DFT results

| formula | symmetry | case | theory | remark | Zr 3d core-level shift relative to the perfect crystal [eV] |
|---|---|---|---|---|---|
| HfZrO4 | Pc | vacancy of O next to interstitial H, polar orthorhombic phase, Hf and Zr in alternate (001) planes, charge -1, on the O site with 2 Hf at 2.13 to 2.25 Å and 2 Zr at 2.13 to 2.26 Å, atom: Zr with 1 H at 2.08 Å and 6 O at 2.13 to 2.26 Å, 2.0 Å from the defect | PBEsol ΔSCF on r2SCAN geometries | such values missed their lab check, which had only other elements | -1.45 |